r²SCAN ΔSCF on r²SCAN+rVV10 geometries run on clean InAs(110) surface, surface In atom (bonded to 3 As, and to N of the adsorbate; 0.2 Å below the adsorbate-free surface's top heavy atom) beside the adsorbed product of the step Hf(NMe2)4 → Hf(NMe2)3* + NMe2*, coverage = 0.64/nm2 (remark: its lab check passed, but had no case like this; the product may have lower forms) finished: core-level In 3d5/2 binding-energy shift (relative to the substrate's own line) = -0.36 eV, initial-state part of the In 3d5/2 shift (relative to the substrate's own line) = -0.60 eV, final-state (screening) part of the In 3d5/2 shift (relative to the substrate's own line) = 0.24 eV
r²SCAN ΔSCF on r²SCAN+rVV10 geometries run on distorted form of the adsorbate-free c-TaN(100) surface, In atom (in Cl2In; bonded to 2 Cl, and to Ta of the surface) of reacted InCl3 (split into Cl2In (on Ta) and Cl (on Ta)), coverage = 0.65/nm2 (remark: not checked against measurements; the thin slab distorts; the surface is metastable, as it has a lower form; the slab is probably too thin, so it may be 0.4 eV off; other products may be lower) finished: core-level In 3d5/2 binding-energy shift (relative to In bonded to 3 Cl in gaseous InCl3, after adding the adsorbate-free surface's work function) = -5.72 eV, initial-state part of the In 3d5/2 shift (relative to In bonded to 3 Cl in gaseous InCl3, after adding the adsorbate-free surface's work function) = -2.38 eV, final-state (screening) part of the In 3d5/2 shift (relative to In bonded to 3 Cl in gaseous InCl3, after adding the adsorbate-free surface's work function) = -3.34 eV
r²SCAN ΔSCF on r²SCAN+rVV10 geometries run on bare bixbyite In2O3(111), surface In atom (bonded to 5 O, and to Cl of the adsorbate; 0.9 Å below the adsorbate-free surface's top heavy atom; one of 2 alike) beside reacted HCl (split into Cl (on In) and H (on O)), coverage 0.56 per nm² (remark: its lab check passed, but had no case like this; other products may be lower) finished: core-level In 3d5/2 binding-energy shift (relative to the substrate's own line) = 0.24 eV, initial-state part of the In 3d5/2 shift (relative to the substrate's own line) = 0.09 eV, final-state (screening) part of the In 3d5/2 shift (relative to the substrate's own line) = 0.15 eV